1. HfSe₂S in P2₁/m, start: HSE06: G₀W₀@HSE06 lowest direct QP gap from one-shot GW starting from HSE06 1.31 eV, Eg^dir − Eg (HSE06+G0W0) 0.19 eV
2. SnPb₂O₆ in Pnnm, start: HSE06: G₀W₀@HSE06 lowest direct QP gap from one-shot GW starting from HSE06 1.46 eV, Eg^dir − Eg (HSE06+G0W0) 0.00 eV